Simulation summary

r2SCAN+rVV10 run on Cr2Pt2AgAu3 in Fmmm finished: net magnetic moment = 1.0 μB per atom
HSE06 run on Fe2In in P-3m1, on the lattice of Fe2Al finished: net magnetic moment = 1.7 μB per atom
HISS run on MnFe5CoGe in P2/m, +3% biaxial strain in the (100) plane, other dimensions held (remark: doubtful: the cells may be in different spin or electronic states, so their differences needn't come from the stated change) finished: net magnetic moment = 2.6 μB per atom
EV93 run on Gd2Ti2O7 in C2/m finished: net magnetic moment = 1.3 μB per atom
rev-vdW-DF2 run on Cr2PdTe6 in P-31m finished: net magnetic moment = 0.6 μB per atom
vdW-DF-cx run on MgFe2O4 in Imma finished: net magnetic moment = 0.0 μB per atom [experiment: MgFe2O4 (spinel, Fd-3m): saturation moment per atom = 0.157 μB]
r²SCAN run on PbCoC2O6 in R-3m finished: net magnetic moment = 0.3 μB per atom
mBJ run on α-O finished: net magnetic moment = 1.0 μB per atom
HSE06 run on Fe2InSi in P4/mmm, antiferromagnetic order between adjacent (110) planes finished: net magnetic moment = 0.0 μB per atom
HSE06 run on CaRuPb2O6 in R-3, [1-100] axis strained uniaxially by +3% finished: net magnetic moment = 0.2 μB per atom
PBEsol run on MnCu3Fe6Al6 in C2, (010) plane strained biaxially by +1% finished: net magnetic moment = 0.2 μB per atom
r²SCAN run on RbKMoCl4Br2 in C2, -2.4% uniaxial strain along [001] finished: net magnetic moment = 0.2 μB per atom
HSE06 run on Dy4SnSiS2 in I-4m2 finished: net magnetic moment = 2.5 μB per atom
rev-vdW-DF2 run on CuAs2O6 in P-1, [010] axis strained uniaxially by -0.8% finished: net magnetic moment = 0.1 μB per atom
LDA+SOC run on Fe3PtNi4 in C2/m, (010) plane strained biaxially by -4.5% finished: net magnetic moment = 1.3 μB per atom
HSE06 run on ZrV2Se4Te2 in P3m1, antiferromagnetic order between adjacent (10-10) planes finished: net magnetic moment = 0.0 μB per atom
PBEsol run on FeCo3Au3 in Cm, [100] axis strained uniaxially by -3% finished: net magnetic moment = 1.1 μB per atom
r²SCAN run on VSe in P63/mmc, (0001) plane strained biaxially by -2% (remark: not the ground state) finished: net magnetic moment = 1.5 μB per atom
r²SCAN run on Ni5Mn3 in I4/mmm finished: net magnetic moment = 1.9 μB per atom
PBEsol run on Np2Rh2Sn in P4/mbm, uniaxially strained by +3% along [001], zero transverse strain finished: net magnetic moment = 1.3 μB per atom
rMS-RPBEl run on MnFe2Pd2Ni7 in Pmm2, -3% biaxial strain in the (001) plane finished: net magnetic moment = 1.3 μB per atom
BLYP run on Co7Ga in I4/mmm finished: net magnetic moment = 1.2 μB per atom
PBEsol run on TaRuCoAl in Pmmm finished: net magnetic moment = 0.2 μB per atom
OFR2 run on Ta3Nb4Fe in P4/mmm, spins alternating (110) planes finished: net magnetic moment = 0.0 μB per atom
rev-vdW-DF2+SOC run on MnFe3Se4 in P-42m finished: net magnetic moment = 0.0 μB per atom
r²SCAN run on AcMnTeO6 in P312 finished: net magnetic moment = 0.4 μB per atom
LAK run on NiWO4 in P2/c, +2% biaxial strain in the (010) plane, other dimensions held finished: net magnetic moment = 0.3 μB per atom
GAM run on UNiGa in P-62m finished: net magnetic moment = 0.8 μB per atom [experiment: saturation moment per atom = 0.433 μB (single crystal, along c)]
HSE06 run on KMn2Cl7 in Cmmm (remark: not the ground state) finished: net magnetic moment = 0.8 μB per atom
AM05 run on Ba3NbFe2S9 in P-3m1 finished: net magnetic moment = 0.5 μB per atom
PBEsol run on Mg3HfTi2Pt6 in Cmmm finished: net magnetic moment = 0.1 μB per atom
r²SCAN run on MnCoZn2 in I4/mmm, under 3 GPa finished: net magnetic moment = 1.2 μB per atom